Computed values

CH₃NCH₂ adsorbed on the NiSi (010) facet terminated by nickel and silicon (b axis shortest, c axis longest) by detailed balance with unit sticking on rev-vdW-DF2 (remark: this method missed its lab check on binding energies) → log10 of the desorption rate constant in s⁻¹ (200 °C) -7.0, log10 of the desorption rate constant in s⁻¹ (300 °C) -2.6, log10 of the desorption rate constant in s⁻¹ (400 °C) 0.4
cyclo[CH(SiH3)CHCHCHCH] adsorbed on Co/Si-terminated CoSi2(110) by detailed balance with unit sticking on r2SCAN+rVV10//rev-vdW-DF2 (remark: the same calculation in rev-vdW-DF2 missed its lab check on binding energies) → log10 of the desorption rate constant in s⁻¹ (200 °C) 1.1, log10 of the desorption rate constant in s⁻¹ (300 °C) 4.1, log10 of the desorption rate constant in s⁻¹ (400 °C) 6.2
Ir(111) with adsorbed PF₃ by detailed balance with unit sticking on rev-vdW-DF2 (remark: this method missed its lab check on binding energies) → log10 of the desorption rate constant in s⁻¹ (200 °C) -3.1, log10 of the desorption rate constant in s⁻¹ (300 °C) 0.3, log10 of the desorption rate constant in s⁻¹ (400 °C) 2.6
Ru(101̄1) with adsorbed C₆H₆ by detailed balance with unit sticking on RPBE//rev-vdW-DF2 (remark: the same calculation in rev-vdW-DF2 missed its lab check on binding energies) → log10 of the desorption rate constant in s⁻¹ (200 °C) 8.2, log10 of the desorption rate constant in s⁻¹ (300 °C) 9.7, log10 of the desorption rate constant in s⁻¹ (400 °C) 10.8